DFT results

When the reaction B-N + H2O → B-OH + H-N of one molecule with one B-N bond in H-containing amorphous SiBCN (8 at.% H, simulated as Si28B24N54C8H10) (one typical site with d(B–N) = 1.43 Å, CN(attacked B) = 3 N, CN(leaving N) = 3 B, ∠B–N–B = 111° and 123° to this bond, evaluated in the reactant complex) is calculated with r²SCAN+rVV10 (remark: the glass is a bond-switching model), the Bader charge on the attacked B atom is 2.26 e, the QTAIM charge of the leaving N atom is -2.26 e, the Bader charge of the molecule-derived O is -1.27 e and the net atomic charge of the transferred H from Bader analysis is 0.60 e.

We ran r²SCAN+rVV10 on the reaction B-O + H2 → B-H + H-O of one molecule with one B-O bond in B/P co-doped amorphous silica (3 B and 2 P per 14 Si, Si28B6P4O75 supercell) (in the pre-reaction complex at a representative 1.37 Å B–O bond, attacked B coordinated by 3 O, leaving O by 1 B and 1 Si at 138° to the bond) (remark: the glass is a bond-switching model) and found that its Bader charge on the attacked B atom is 2.44 e, its QTAIM charge of the leaving O atom is -1.64 e, its QTAIM charge of the molecule's attacking H atom is 0.01 e and its net atomic charge of the transferred H from Bader analysis is -0.01 e.

When the reaction B-O + NH3 → B-NH2 + H-O of one molecule with one B-O bond in BSG dielectric containing four boron atoms per 15 silicon atoms (represented by Si30B8O72) (at one 1.37 Å bond picked for a low transition state, with the attacked B bonded to 3 O, and the leaving O to 1 B and 1 Si at an angle of 124° to the bond, at the transition state) is calculated with r²SCAN+rVV10 (remark: the glass is a bond-switching model), the Bader charge on the attacked B atom is 2.40 e, the QTAIM charge of the leaving O atom is -1.50 e, the Bader charge of the molecule-derived N is -1.52 e and the net atomic charge of the transferred H from Bader analysis is 0.58 e.